Simulation summary

## CsF2 (I4/mmm), K incorporated on the Cs sublattice (K_Cs), 20% K doping
DFT-HSE06 results
density of states within about 0.4 eV of the Fermi level: 0.502 states/eV per atom

## NiNb3 (Pm-3n), Pt incorporated on the Ni sublattice (Pt_Ni), 1/8 substitution
rMS-RPBEl results
density of states within about 0.4 eV of the Fermi level: 1.112 states/eV per atom